Computed values

monoclinic RaN₂ (010) in C2/c, #15, 8.9-Å-thick slab; r2SCAN; workfunction 1.41 eV
tetragonal ordered Ta₀.₈₇₅Nb₀.₁₂₅ (100) in I4/mmm, #139, 9.3-Å-thick slab; PBEsol; workfunction 4.88 eV
Pt₃Ni, (100) slab, ≈8-Å-thick layer; PBEsol; workfunction 5.56 eV
ordered Hf₀.₅Ti₀.₅Ni, (11-20) slab, film thickness ~8 Å, plane indexed on the ordered lattice, Pt replacing the outermost Ni atoms; HSE06; workfunction 4.14 eV
tetragonal CoPt₂Pd (110) in P4/mmm, #123, 7.6-Å-thick slab; HSE06 (remark: doubtful: the run may have ended in a false, metastable or unconverged electronic or spin state); workfunction 5.02 eV
Ta5W6Mo in Immm, (001) surface, 13.5 Å film; r2SCAN; workfunction 4.79 eV
FeNi5 in Cmmm, (010) surface, 20.8 Å film; r2SCAN; workfunction 4.66 eV
tetragonal TaCuZn₂ (110) in P4mm, #99, 4.0-Å-thick slab; HSE06; workfunction 3.99 eV
tetragonal ordered SrMg₀.₅Zn₀.₅ (110) in P4/mmm, #123, 11.0-Å-thick slab; PBEsol; workfunction 2.69 eV
Ge₁₈S₁₈AsSe₁₇, isolated sheet; HSE06 (remark: doubtful); workfunction 3.75 eV
Ta₃W₂Mo, (100) slab, ≈8-Å-thick layer, indices in the ordered crystal's lattice basis; MS0; workfunction 3.87 eV
tetragonal AgCu₄Zn₅ (101) in P4/mmm, #123, 11.2-Å-thick slab; LDA; workfunction 4.68 eV
tetragonal ordered Zr₀.₆Ti₀.₄N (110) in I4/mmm, #139, 8.9-Å-thick slab; r²SCAN+D3(BJ)-ATM; workfunction 2.06 eV
Ti4AuC2As in P-6m2, (11-20) surface, 6.2 Å film; r2SCAN; workfunction 3.81 eV
rhombohedral Sr₃Ni₃Ga₄ (11-20) in R3m, #160, 10.3-Å-thick slab; PBEsol; workfunction 3.07 eV
TiNb2CN2 in I4/mmm, (110) surface, 4.3 Å film; r2SCAN; workfunction 2.98 eV
tetragonal Hf₄VN₄ (110) in I4/m, #87, 9.8-Å-thick slab; PBEsol; workfunction 2.96 eV
monoclinic Nb₂WMo₆ (100) in C2/m, #12, 6.1-Å-thick slab; HSEsol; workfunction 3.98 eV
HfSe₂ (hafnium diselenide), point defect As(Se) in a sheet, 1 in every 32 substituted; PBEsol (remark: doubtful); workfunction 5.62 eV
L12 TiAl3 in Pm-3m, (111) surface, 6.8 Å film; PBEsol; workfunction 4.59 eV
Ti3RhPt2, (110) film, about 8 Å thick ({110} on the underlying tetragonal axes); HISS; workfunction 4.31 eV
tetragonal Nb₄Ru₅Zn (110) in P4/mmm, #123, 4.4-Å-thick slab; HSE06; workfunction 4.51 eV
monoclinic TaV₅C₄ (100) in C2/m, #12, 18.4-Å-thick slab; WC; workfunction 4.03 eV
SrBiSe₂F, point defect Ge(Bi) in a sheet, 1 in every 4 substituted; HISS (remark: doubtful); workfunction 5.34 eV
monoclinic V₃PtN (100) in C2/m, #12, 13.2-Å-thick slab; HSE06; workfunction 4.91 eV
MoNi₂, (001) slab, ~11 Å thick, outermost Ni replaced by Pt; SG4; workfunction 4.66 eV
cubic MgRh₂Si (110) in Fm-3m, #225, 4.2-Å-thick slab; LDA; workfunction 4.51 eV
Sn3Sb2As in I4/mmm, (001) surface, 17.9 Å film; r²SCAN+SOC; workfunction 4.35 eV
hexagonal CaZnPb (11-20) in P6₃mc, #186, 11.8-Å-thick slab; PBEsol; workfunction 3.72 eV
orthorhombic YRu₂CP (100) in Cmcm, #63, 3.7-Å-thick slab; HSE03; workfunction 4.24 eV
AlB2-type tantalum diboride (11-20) in P6/mmm, #191, 6.2-Å-thick slab; LDA; workfunction 5.15 eV [observed: TaB2 (P6/mmm): work function = 4.06 eV (extrapolated to 0 K from linear high-temperature dependence)]
orthorhombic ordered Hf₀.₂₅Ti₁.₇₅N (010) in Imm2, #44, 3.5-Å-thick slab; PBEsol; workfunction 3.78 eV